Computed values

1. a-In–Ga–Zn–O with cation ratio In:Ga:Zn = 1:3:6, O atom (bonded to 1 Ga and 3 Zn; 3.35 Å from the defect) at an O vacancy (charge 0; the missing O was bonded to 2 Ga and 2 Zn; nearest metals Ga at 1.5 Å, Zn at 1.6 Å, Zn at 2.3 Å, Ga at 2.7 Å and Ga at 3.5 Å): LAK on r2SCAN geometries (remark: such values missed their lab check; a learned potential made the glass; the sign means little, as η is near 1) ¹⁷O C_Q 1.92 MHz
2. SiH3N(CH3)2* → SiH2N(CH3)2* + H* on Ni/Si-terminated NiSi(111) with 1.9 Me-amd per nm², 1.54 nm² cell, Me-amd: N,N'-dimethylacetamidinate: harmonic transition-state theory on optB88-vdW//rev-vdW-DF2 (remark: the same calculation in rev-vdW-DF2 missed its lab check on clean surfaces' barriers; the layer rearranges into a higher form than its reference, and a lower one may exist; the search may have missed a lower arrangement of the layer; may be too fast, as any rise to the separated fragments isn't counted) log10(reaction probability per collision from the gas) at 300 °C, site blocking by the layer ignored -1.1
3. indium zinc oxide (amorphous, 1 In per 2 Zn), In atom (bonded to 6 O; 3.89 Å from the defect) at interstitial H (charge -1; as H on metal; nearest metals Zn at 1.6 Å, Zn at 1.7 Å, Zn at 3.2 Å, Zn at 3.2 Å and Zn at 3.2 Å): LAK on r2SCAN geometries (remark: such values missed their lab check, which had only other elements; a learned potential made the glass; usually not the lowest form at this charge) ¹¹⁵In quadrupole coupling C_Q (eQV_zz/h) 171 MHz
4. HfZrO4 [Pc], F on O's site next to Y on Hf's site, polar orthorhombic phase, Hf and Zr in alternate (001) planes, charge +1, spin 1/2, on the O site with 2 Hf and 1 Zr at a mean 2.11 Å, about C1 symmetry, nucleus: Zr with 7 O at 2.09 to 2.26 Å, 2.12 Å from the atom with the most spin: PBEsol on HSE06 geometries (remark: a lower, rearranged state exists; the sign means little, as η is near 1) quadrupolar coupling constant of ⁹¹Zr -16.5 MHz